First-principles data

WCo₃ (Pmmn), (001) slab, outermost layer 2 Co, subsurface Co by r2SCAN => work function 4.81 eV
delta-Ni₅Ga₃, (010) slab, outermost layer half a plane of Ni, subsurface Ga by r2SCAN => work function 4.27 eV
monoclinic BaIrO₃ (C2/m), (100) slab, outermost layer Ba, subsurface O by r2SCAN => work function 2.97 eV
CaNiAs (P6̄m2), (101̄1) slab, outermost layer Ni, subsurface Ca by r2SCAN => work function 3.63 eV
NdCu4Al8 (I4/mmm), (100) surface, ending in half a plane of Al over NdAl4 by r2SCAN => work function 3.99 eV
GdPdZn (P6̄2m), (0001) slab, outermost layer Gd₃Pd, subsurface Pd₂Zn₃ by r2SCAN => work function 3.24 eV
Y₃RuPd₂ (P4/mmm), (100) slab, outermost layer RuPd₂, subsurface 3 Y by r2SCAN => work function 4.37 eV
full-Heusler LuNi₂Sn, (111) slab, outermost layer Ni, subsurface Sn by r2SCAN => work function 4.51 eV